compound  symmetry  method  remark  mixing energy relative to LaYSbBi and LaLuSbBi in the R3m structure [meV atom⁻¹]
La3Y2LuSb3Bi3  Cm  optB88-vdW  doubtful: it includes the strain energy of another functional's geometry  0.772